Computed values

(101) surface of α-cristobalite SiO$_{2}$ bearing 2.4 trimethylsiloxy and 2.4 OH groups per square nanometer, C atom (in CO2; bonded to 2 O, and to C of the surface) of reacted CO2 (turned into C2H3O2 (with CH3 from the slab, on Si)), coverage 0.61 per nm²; r2SCAN on r2SCAN+rVV10 geometries (remark: one of several forms of this termination; other products may be lower); initial-state Bader charge of C (no core hole): 1.56 e
clean TiN(100), C atom (bonded to O and 2 C) of intact adsorbed hexafluoroacetylacetone (enol), coverage 0.86 per nm²; r2SCAN on r2SCAN+rVV10 geometries (remark: at best metastable, as a reacted form is lower); initial-state Bader charge of C (no core hole): 0.48 e; final-state Bader charge of C, including the core-hole charge: -0.54 e; Bader electron gain ΔN of the adsorbate in response to core ionization (overestimates the transferred charge): 0.70
hydroxylated monoclinic HfO$_{2}$($\bar{1}$11) surface (2.3 terminal OH/nm², 2.3 bridging OH/nm²), C atom (in C4H10Al; bonded to 2 H, C and Al; C-C 1.54 Å, C-Al 1.97 Å) of the adsorbed product of the step O-H* + AlEt3 → O-AlEt2* + C2H6, coverage 0.76 per nm²; r2SCAN on r2SCAN+rVV10 geometries (remark: the product may have lower forms); initial-state Bader charge of C (no core hole): -0.61 e; final-state Bader charge of C, including the core-hole charge: -1.31 e; Bader electron gain ΔN of the adsorbate in response to core ionization (overestimates the transferred charge): 0.10
4H-SiC, Hf replacing Si, 4H polytype, charge 0, on the Si site with 4 C at 1.88 to 1.89 Å; r²SCAN; mean Bader charge on 4 C atoms at 2.1 Å from the defect centre: -2.58 e; Bader charge of one C atom 3.0 Å from the defect center: -2.72 e; mean Bader charge on 9 Si atoms at 3.1 Å from the defect centre: 2.74 e; Bader charge of one Si atom 3.2 Å from the defect center: 2.73 e; mean Bader charge on 2 C atoms at 3.6 Å from the defect centre: -2.73 e; Bader charge of one Si atom 4.9 Å from the defect center: 2.72 e
adsorbate-free Mo (110) facet, C atom (bonded to H and 2 C, and to Mo of the surface; C-C 1.43 to 1.45 Å, C-surface Mo 2.20 Å; one of 2 alike) of intact adsorbed pyridine, coverage 0.89 per nm²; r2SCAN on r2SCAN+rVV10 geometries; initial-state Bader charge of C (no core hole): -0.14 e; final-state Bader charge of C, including the core-hole charge: -1.28 e; Bader electron gain ΔN of the adsorbate in response to core ionization (overestimates the transferred charge): 0.85
adsorbate-free Rh (111) facet, C atom (in CH3Cl2Si; bonded to 3 H and Si) of reacted SiMeCl3 (split into CH3Cl2Si (on Rh) and Cl (on Rh)), coverage 1.01 per nm²; r2SCAN on r2SCAN+rVV10 geometries (remark: other products may be lower); initial-state Bader charge of C (no core hole): -0.75 e; final-state Bader charge of C, including the core-hole charge: -1.41 e; Bader electron gain ΔN of the adsorbate in response to core ionization (overestimates the transferred charge): 0.75
amorphous Al2O3 with 7.2 OH per nm², C atom (in C12H33HfN4; bonded to 3 H and N; one of 4 alike) of reacted Hf(NEtMe)4 (turned into C12H33HfN4 (with H from the slab, on O)), coverage 0.45 per nm²; r2SCAN on r2SCAN+rVV10 geometries (remark: one small patch, and a learned potential made the glass; the surface is metastable, as it has a lower form; other products may be lower); initial-state Bader charge of C (no core hole): 0.38 e; final-state Bader charge of C, including the core-hole charge: -0.76 e; Bader electron gain ΔN of the adsorbate in response to core ionization (overestimates the transferred charge): 0.06; spread of the C 1s initial-state shifts across like atoms (highest minus lowest): 0.25 eV
N1 Ti2 (P4$_{2}$/mnm), carbon trapped by the titanium vacancy, C next to 6 Ti and 1 N; r²SCAN; Bader charge on C: -1.86 e; V$_{Bader}$(C): 12.2 Å³